DFT results

r²SCAN+U gives Sr$_2$CrNbO$_6$ (#194) an elastic shear modulus of 84 GPa and a Young's modulus E of 213 GPa. DFT-r2SCAN predicts that Cs5Te3 (I4/m) has an elastic shear modulus of 6 GPa and a Young's modulus E of 16 GPa. r²SCAN+rVV10 predicts that TaVO$_5$ (#19) has an elastic shear modulus of 42 GPa and a Young's modulus E of 94 GPa. DFT-r2SCAN predicts that Cu2ZnSnS4 (Pc) has an elastic shear modulus of 32 GPa and a Young's modulus E of 84 GPa. DFT-r2SCAN gives BaLaCu$_{10}$ (#47) an elastic shear modulus of 27 GPa and a Young's modulus E of 75 GPa. r²SCAN+U predicts that Zn$_2$CoTeO$_6$ (#15) has an elastic shear modulus of 57 GPa and a Young's modulus E of 149 GPa. DFT-r2SCAN gives TaCuGe (Pnma) an elastic shear modulus of 83 GPa and a Young's modulus E of 218 GPa. DFT-r2SCAN predicts that BaCdOTe (#129) has an elastic shear modulus of 10 GPa and a Young's modulus E of 25 GPa. r²SCAN+U predicts that YNMO (#14) has an elastic shear modulus of 93 GPa and a Young's modulus E of 240 GPa. DFT-r2SCAN predicts that zirconium monogermanide (#62) has an elastic shear modulus of 76 GPa and a Young's modulus E of 191 GPa. DFT-r2SCAN predicts that Pr$_2$Cu$_2$Sn$_3$ (#63) has an elastic shear modulus of 49 GPa and a Young's modulus E of 121 GPa. r²SCAN+rVV10 gives NaGaTeSe (#24) an elastic shear modulus of 7 GPa and a Young's modulus E of 20 GPa. r²SCAN+rVV10 predicts that BeAu2SiTe4 (I-4) has an elastic shear modulus of 24 GPa and a Young's modulus E of 65 GPa. DFT-r2SCAN gives HoWB4 (Pbam) an elastic shear modulus of 209 GPa and a Young's modulus E of 482 GPa. r²SCAN+rVV10 gives YPS (Pnma) an elastic shear modulus of 58 GPa and a Young's modulus E of 144 GPa. r²SCAN+D4 predicts that anti-CdI2-type tantalum hemicarbide has an elastic shear modulus of 150 GPa and a Young's modulus E of 382 GPa. DFT-r2SCAN gives PtInGe (#64) an elastic shear modulus of 39 GPa and a Young's modulus E of 106 GPa. r²SCAN+rVV10 gives Ba2Cu6P3 (P-62m) an elastic shear modulus of 22 GPa and a Young's modulus E of 57 GPa. DFT-r2SCAN predicts that Mn$_2$Fe$_5$Al (#139) has an elastic shear modulus of 59 GPa and a Young's modulus E of 155 GPa. r²SCAN+rVV10 predicts that K$_3$Al$_2$(PO$_4$)$_3$ (#33) has an elastic shear modulus of 22 GPa and a Young's modulus E of 55 GPa. DFT-r2SCAN gives Cu$_2$GaBS$_4$ (#82) an elastic shear modulus of 50 GPa and a Young's modulus E of 129 GPa. r²SCAN+D4 gives I-copper tungsten sulfide (#121) an elastic shear modulus of 20 GPa and a Young's modulus E of 50 GPa. DFT-r2SCAN gives Mg3CdS4 (Pmn21) an elastic shear modulus of 20 GPa and a Young's modulus E of 54 GPa. DFT-r2SCAN predicts that TaNiOs (#11) has an elastic shear modulus of 81 GPa and a Young's modulus E of 221 GPa.